Simulation summary

ZnGeTe2 (P4/mmm), on the lattice of ZnCdTe2
functional: r²SCAN
average nearest-neighbor distance: 2.964 Å
⟨dNN⟩ (Ge site, 6-fold coordination): 2.966 Å

Ba2NCl (R-3m), on the lattice of Pb2NCl
functional: GGA-PBE
average nearest-neighbor distance: 2.764 Å
⟨dNN⟩ (Ba site, 3-fold coordination): 2.647 Å

CoBr2 (cobalt bromide), two-dimensional (2D) nanosheet, uniaxial strain εxx = +0.8%, x ∥ shortest lattice vector
functional: GGA-PBEsol
average nearest-neighbor distance: 2.529 Å
vertical height h between the lowest and highest atoms: 2.854 Å
shortest Co–neighbor distance in the first coordination shell: 2.529 Å
longest Co bond length in the first coordination shell: 2.537 Å
in-plane strain perpendicular to the loading direction: -0.478 %

HfMnGa2 (Cmmm), lattice fixed to that of TiMnGa2
functional: GGA-PBEsol
average nearest-neighbor distance: 2.585 Å
⟨dNN⟩ (Hf site, 12-fold coordination): 2.741 Å